DFT results

When the band of the O-H stretch of OH bonded to Al (the higher in wavenumber of 2 such; one mode per cell) at the reacting site before the step O-H* + HfCl4 → O-HfCl3* + HCl on OH-terminated amorphous Al2O3 (7.2 OH nm⁻²) (1.1 nm² cell) is calculated with r²SCAN+rVV10 (remark: not checked against measurements; one small patch, and a learned potential made the glass; other bonds also changed, which the equation doesn't show), the infrared intensity (per cell, field normal to the surface) is 6.1 km/mol. When a C atom (bonded to 2 O, and to Ge of the surface) of intact adsorbed CO2 on uncovered (100) face of Si0.5Ge0.5, reconstructed into asymmetric dimers with primitive (2×2) periodicity (coverage 0.82 per nm²) is calculated with HSE06 ΔSCF on r²SCAN+rVV10 geometries (remark: not checked against measurements; one random arrangement of the alloy; less sure, as electrons probably drifted into a level that the hole pulls down), the core-level C 1s binding-energy shift (relative to C bonded to 2 O in gaseous CO2) is -5.77 eV. We ran HISS on V_O+F near the interface of the Hf0.5Zr0.5O2/SiO2/Si(001) stack (0.1 Å into the amorphous SiO2 from interface 2, the first interface of SiO2 with Hf0.5Zr0.5O2) (remark: one site in one model; not checked against measurements) and found that its binding energy (positive if bound) relative to a free F atom (charge +1 before and after) is 7.11 eV, its binding energy (positive if bound) relative to a free F atom (Fermi level at the VBM of Si) is 6.05 eV, its binding energy (positive if bound) relative to a free F atom (Fermi level at mid-gap of Si) is 6.75 eV and its binding energy (positive if bound) relative to a free F atom (Fermi level at the CBM of Si) is 7.02 eV. We ran r²SCAN ΔSCF on an O atom (neighbours Ga at 1.81 Å (which has 4 O), Ga at 1.96 Å (5 O), Ga at 2.00 Å (5 O)) in Ga-Zn-O in the amorphous phase (Ga:Zn at. ratio 5:1) (defect-free, quenched sample 6) (remark: not checked against measurements; a learned potential made the glass) and found that its core-level O 1s binding-energy shift (relative to its element's mean in the defect-free film) is 0.02 eV. When an O atom (in HO2; bonded to O, and to Si of the surface) of reacted O2 (turned into HO2 (with H from the slab, on Si)) on α-cristobalite-phase SiO2(101) with 4.9 surface Si-H species per nm² (coverage 0.61 per nm²) is calculated with PBEsol ΔSCF on r²SCAN+rVV10 geometries (remark: its lab check passed, but had no case like this; other products may be lower; less sure, as electrons probably drifted into a level that the hole pulls down), the core-level O 1s binding energy (from the vacuum level of the adsorbate-free surface, calibrated to one measured line) is 539.01 eV and the core-level O 1s binding-energy shift (relative to the substrate's own line) is 1.31 eV. We ran RPBE//rev-vdW-DF2 on SiH3SiH2 adsorbed on Ni/Si-terminated NiSi(111) precovered with 7.8 Ni per nm² (1.16 nm² cell) (remark: the same calculation in rev-vdW-DF2 missed its lab check on clean surfaces; an adsorbate has partly split; an adsorbed state may be short-lived) and found that its formation energy (against SiH4(g) and H2(g)) is -1.79 eV and its change in adsorption energy from the clean surface (positive if weaker) is -1.41 eV. We ran r²SCAN+rVV10 on the reaction O-H* + MoO2Cl2 → O-MoO2Cl* + HCl (first ligand exchange) on hydroxylated wurtzite ZnO(10-10), with 3.0 terminal OH, 3.0 bridging OH and 3.0 H2O per nm² (1.34 nm² cell) (remark: includes a rearrangement of the surface; other bonds change too) and found that its zero-point correction to the adsorption energy before reaction is 0.03 eV. When an ordered monolayer of the amine C12H27N (R-NH2 → RNH2*, R = dodecyl) on unmodified RuO2 (110) surface (5.1 molecules per nm², 2 per cell) is calculated with r²SCAN+rVV10 on rev-vdW-DF2 geometries (remark: not checked against measurements; r2SCAN+rVV10's magnetism here may be an artefact), the work function of the uncoated surface is 5.60 eV. We ran r²SCAN with half a core hole on an O atom (neighbours Zn at 1.91 Å (which has 4 O), Zn at 1.94 Å (4 O), Zn at 1.97 Å (4 O), Zn at 2.01 Å (5 O)) in amorphous In-Ga-Zn oxide (In:Ga:Zn = 1:3:2) (defect-free, quenched sample 5, 1 eV broadening, energy scale calibrated to ZnO's measured peak) (remark: not checked against measurements; a learned potential made the glass) and found that its peak cross-section of the O K-edge absorption (1st of 4 peaks) is 0.87 Mb, its peak cross-section of the O K-edge absorption (2nd of 4 peaks) is 1.10 Mb, its peak cross-section of the O K-edge absorption (3rd of 4 peaks) is 0.71 Mb and its peak cross-section of the O K-edge absorption (4th of 4 peaks) is 0.77 Mb. When GaAlAs2:Be (P-4m2, [Be] = 3.4×10²⁰ cm⁻³, 3.12% of Al sites) (ordered alloy, periodic array of neutral dopants, at the undoped r2SCAN lattice, no spin-orbit coupling) is calculated with LAK on r²SCAN geometries (remark: the same calculation in HSE06 missed its lab check), the calculated change in the band gap on doping (between the host-like band edges) is -0.027 eV. We ran LAK on r²SCAN+rVV10 geometries on 2H-MoSe2 (P63/mmc) with Re on 4.17% of the Mo sites (6.7×10²⁰ cm⁻³) (bulk layered crystal, periodic array of neutral dopants, at the undoped r2SCAN+rVV10 lattice, no spin-orbit coupling) (remark: the same calculation in HSE06 missed its lab check) and found that its optical effective mass (undoped host with as many electrons in rigid bands) is 0.682 m_e and its unscreened plasma energy (undoped host with as many electrons in rigid bands) is 1.17 eV. When the splitting of surface-bound Mo(NH3)I2 into surface-bound Mo(NH2)I2 and one hydrogen adatom on the (001) face of beta-Mo2N terminated by molybdenum and nitrogen is calculated with rev-vdW-DF2 (remark: the barrier may be too low, as DFT didn't follow the whole path), the N-H distance in the transition state (breaking bond) is 1.49 Å, the magnitude of the transition state's imaginary frequency (rigid slab) is 1190 cm-1, the net Bader charge on the adsorbate in the transition state is -0.40 e and the zero-point correction to the forward barrier is -0.21 eV.